{"formula": "MgO", "sg": "Fm-3m", "case": "Cl on O's site, in its lowest form at each charge", "xc": "DFT-HSE06", "remark": "not checked against measurements", "one third of the trace of the isotropic elastic dipole tensor, Tr(P)/3, in the +1 charge state with the Fermi energy at the valence-band edge (positive if the defect expands the lattice) [eV]": 14.4}
{"formula": "Si (elemental silicon)", "case": "Mo interstitial, in the lowest-energy configuration along its migration path", "xc": "DFT-HSE06", "remark": "the same calculation in r2SCAN missed its lab check", "principal value of the isotropic elastic dipole tensor, P, for q = 0 (positive = expansive) [eV]": 1.7}